Simulation summary

## RhCl(CO)2 + H2O → RhH(OH)Cl(CO)2 (gas phase, oxidative addition)
ωB97X-D3(BJ) results
O–H distance in the product (broken bond): 2.69 angstrom
Mayer bond order (MBO) of the cleaved O–H bond in the product: 0.00
new Rh–O bond length in the product: 1.92 angstrom
Mayer bond order (MBO) of the newly formed Rh–O bond in the product: 0.90
new Rh–H bond length in the product: 1.50 angstrom
Mayer bond order (MBO) of the newly formed Rh–H bond in the product: 0.93

## gas-phase CuCl + H2O → CuH(OH)Cl oxidative addition transition state, reaction path with spin multiplicity 3
ωB97X-D3(BJ) results
O-H distance (breaking bond): 1.37 angstrom
Mayer bond order of the scissile oxygen–hydrogen bond: 0.32
incipient Cu–O bond distance: 1.92 angstrom
Mayer bond order of the incipient Cu···O bond: 0.61
incipient Cu–H bond distance: 1.77 angstrom
Mayer bond order of the incipient Cu···H bond: 0.59

## gas-phase reaction between SiH2(CH3)2 and OH yielding SiH2(CH2)(CH3) and H2O by abstraction
ωB97X-D3(BJ) results
d(O–H) of the new bond in the second product: 0.96 angstrom
O–H Mayer bond order in the second product (new bond): 1.00
Hirshfeld charge of the oxygen atom in the second product: -0.33 e

## Co(CO)2(NO) + CH3OH → CoH(CH3O)(CO)2(NO) (gas phase, oxidative addition)
ωB97X-D3(BJ) results
length of the reacting O–H bond in the second reactant: 0.96 angstrom
Mayer bond order of the second reactant's reacting oxygen–hydrogen bond: 0.98
Hirshfeld charge on O in the second reactant: -0.26 e

## the transition state of the gas-phase oxidative addition PtCl2(CO)2 + H2O → PtH(OH)Cl2(CO)2, singlet path
ωB97X-D3(BJ) results
O-H distance (breaking bond): 1.45 angstrom
Mayer bond order of the scissile oxygen–hydrogen bond: 0.31
incipient Pt–O bond distance: 2.03 angstrom
Mayer bond order of the incipient Pt···O bond: 0.65
incipient Pt–H bond distance: 1.61 angstrom
Mayer bond order of the incipient Pt···H bond: 0.58

## transition state of the gas-phase oxidative addition CoCp(CO) + H2O → CoHCp(OH)(CO), reaction path with spin multiplicity 3
ωB97X-D3(BJ) results
O-H distance (breaking bond): 1.65 angstrom
Mayer bond order of the scissile oxygen–hydrogen bond: 0.18
incipient Co–O bond distance: 1.90 angstrom
Mayer bond order of the incipient Co···O bond: 0.86
incipient Co–H bond distance: 1.46 angstrom
Mayer bond order of the incipient Co···H bond: 0.68

## MoCl4 + H2O → MoH(OH)Cl4 (gas phase, oxidative addition)
ωB97X-D3(BJ) results
O–H distance in the product (broken bond): 3.17 angstrom
Mayer bond order (MBO) of the cleaved O–H bond in the product: 0.00
new Mo–O bond length in the product: 1.83 angstrom
Mayer bond order (MBO) of the newly formed Mo–O bond in the product: 1.23
new Mo–H bond length in the product: 1.62 angstrom
Mayer bond order (MBO) of the newly formed Mo–H bond in the product: 0.83

## gas-phase oxidative addition MoCp2 + H2O → MoHCp2(OH)
ωB97X-D3(BJ) results
O–H distance in the product (broken bond): 2.42 angstrom
Mayer bond order (MBO) of the cleaved O–H bond in the product: 0.00
new Mo–O bond length in the product: 2.04 angstrom
Mayer bond order (MBO) of the newly formed Mo–O bond in the product: 0.85
new Mo–H bond length in the product: 1.66 angstrom
Mayer bond order (MBO) of the newly formed Mo–H bond in the product: 0.84

## pre-reactive complex for the oxidative addition reaction RhCl(CO)2 + CH3OH → RhH(CH3O)Cl(CO)2 in the gas phase, calculated as a singlet
ωB97X-D3(BJ) results
length of the O–H bond that is cleaved in the reaction: 0.98 angstrom
O-H Mayer bond order (bond broken by the reaction): 0.90
Rh–O distance (bond formed in the reaction): 2.14 angstrom
MBO(Rh–O) for the bond formed during the reaction: 0.32
Rh–H distance (bond formed in the reaction): 2.44 angstrom
MBO(Rh–H) for the bond formed during the reaction: 0.00

## gas-phase abstraction Ni(dmap)2 + OH → Ni(CH3N(CH3)CHCH(CH3)O)(dmap) + H2O, dmap: 1-dimethylamino-2-propoxide
ωB97X-D3(BJ) results
d(O–H) of the new bond in the second product: 0.96 angstrom
O–H Mayer bond order in the second product (new bond): 1.00
Hirshfeld charge of the oxygen atom in the second product: -0.33 e

## the transition state of the gas-phase oxidative addition MoCp2 + H2O → MoHCp2(OH), singlet path
ωB97X-D3(BJ) results
O-H distance (breaking bond): 1.33 angstrom
Mayer bond order of the scissile oxygen–hydrogen bond: 0.36
incipient Mo–O bond distance: 2.21 angstrom
Mayer bond order of the incipient Mo···O bond: 0.46
incipient Mo–H bond distance: 1.75 angstrom
Mayer bond order of the incipient Mo···H bond: 0.51

## vapor-phase reaction of Ir(acac)(CO) with CH3OH to form the oxidative-addition product IrH(CH3O)(acac)(CO), acac: acetylacetonate
ωB97X-D3(BJ) results
O–H distance in the product (broken bond): 2.84 angstrom
Mayer bond order (MBO) of the cleaved O–H bond in the product: 0.04
new Ir–O bond length in the product: 1.94 angstrom
Mayer bond order (MBO) of the newly formed Ir–O bond in the product: 0.85
new Ir–H bond length in the product: 1.53 angstrom
Mayer bond order (MBO) of the newly formed Ir–H bond in the product: 0.96

## the reactant complex of the gas-phase oxidative addition Ir(C2H4)Cp + CH3OH → IrH(C2H4)(CH3O)Cp, singlet
ωB97X-D3(BJ) results
length of the O–H bond that is cleaved in the reaction: 0.97 angstrom
O-H Mayer bond order (bond broken by the reaction): 0.94
Ir–O distance (bond formed in the reaction): 2.20 angstrom
MBO(Ir–O) for the bond formed during the reaction: 0.30
Ir–H distance (bond formed in the reaction): 2.64 angstrom
MBO(Ir–H) for the bond formed during the reaction: 0.00

## the reactant complex of the gas-phase oxidative addition Ru(cymene) + H2O → RuH(cymene)(OH), triplet; cymene: p-cymene
ωB97X-D3(BJ) results
length of the O–H bond that is cleaved in the reaction: 0.97 angstrom
O-H Mayer bond order (bond broken by the reaction): 0.97
Ru–O distance (bond formed in the reaction): 2.31 angstrom
MBO(Ru–O) for the bond formed during the reaction: 0.21
Ru–H distance (bond formed in the reaction): 2.73 angstrom
MBO(Ru–H) for the bond formed during the reaction: 0.00

## the gas-phase oxidative addition W(CO)5 + H2O → WH(OH)(CO)5
ωB97X-D3(BJ) results
O–H distance in the product (broken bond): 3.64 angstrom
Mayer bond order (MBO) of the cleaved O–H bond in the product: 0.04
new W–O bond length in the product: 2.06 angstrom
Mayer bond order (MBO) of the newly formed W–O bond in the product: 0.91
new W–H bond length in the product: 1.75 angstrom
Mayer bond order (MBO) of the newly formed W–H bond in the product: 0.65

## gas-phase oxidative addition MoCp(CO)(NO) + H2O → MoHCp(OH)(CO)(NO)
ωB97X-D3(BJ) results
length of the reacting O–H bond in the second reactant: 0.96 angstrom
Mayer bond order of the second reactant's reacting oxygen–hydrogen bond: 1.00
Hirshfeld charge on O in the second reactant: -0.33 e